1. Fe5B2P (I4/mcm): r2SCAN with spin-orbit coupling, self-consistent magnetic anisotropy energy density K calculated self-consistently with r²SCAN 0.17 MJ/m³, magnetocrystalline anisotropy energy per magnetic site in r2SCAN with self-consistent spin-orbit coupling 0.016 meV
2. intermetallic Fe8NiPt7 (P4/mmm): r2SCAN with spin-orbit coupling, self-consistent magnetic anisotropy energy density K calculated self-consistently with r²SCAN 8.88 MJ/m³, magnetocrystalline anisotropy energy per magnetic site in r2SCAN with self-consistent spin-orbit coupling 1.340 meV
3. tungsten iron cobalt phosphide (WFe2CoP2) (Pmn21): r2SCAN with spin-orbit coupling, self-consistent magnetic anisotropy energy density K calculated self-consistently with r²SCAN 3.83 MJ/m³, magnetocrystalline anisotropy energy per magnetic site in r2SCAN with self-consistent spin-orbit coupling 1.607 meV
4. Mn3CuPo4 (P4/nmm): r2SCAN with spin-orbit coupling, self-consistent magnetic anisotropy energy density K calculated self-consistently with r²SCAN 4.29 MJ/m³, magnetocrystalline anisotropy energy per magnetic site in r2SCAN with self-consistent spin-orbit coupling 2.202 meV
5. intermetallic YFe3Co2 (P6/mmm): r2SCAN with spin-orbit coupling, self-consistent magnetic anisotropy energy density K calculated self-consistently with r²SCAN -0.76 MJ/m³, magnetocrystalline anisotropy energy per magnetic site in r2SCAN with self-consistent spin-orbit coupling -0.083 meV
6. intermetallic YFeOs (P4122): r2SCAN with spin-orbit coupling, self-consistent magnetic anisotropy energy density K calculated self-consistently with r²SCAN -1.98 MJ/m³, magnetocrystalline anisotropy energy per magnetic site in r2SCAN with self-consistent spin-orbit coupling -0.643 meV
7. CrPoI (C2/m): r2SCAN with spin-orbit coupling, self-consistent magnetic anisotropy energy density K calculated self-consistently with r²SCAN 6.49 MJ/m³, magnetocrystalline anisotropy energy per magnetic site in r2SCAN with self-consistent spin-orbit coupling 3.750 meV
8. CsCr2OsO6 (P312): r2SCAN with spin-orbit coupling, self-consistent magnetic anisotropy energy density K calculated self-consistently with r²SCAN 14.57 MJ/m³, magnetocrystalline anisotropy energy per magnetic site in r2SCAN with self-consistent spin-orbit coupling 5.005 meV
9. intermetallic FeCoIrPt (P4/mmm): r2SCAN with spin-orbit coupling, self-consistent magnetic anisotropy energy density K calculated self-consistently with r²SCAN 2.09 MJ/m³, magnetocrystalline anisotropy energy per magnetic site in r2SCAN with self-consistent spin-orbit coupling 0.348 meV
10. intermetallic ReFe (P4/nmm): r2SCAN with spin-orbit coupling, self-consistent magnetic anisotropy energy density K calculated self-consistently with r²SCAN 6.57 MJ/m³, magnetocrystalline anisotropy energy per magnetic site in r2SCAN with self-consistent spin-orbit coupling 1.093 meV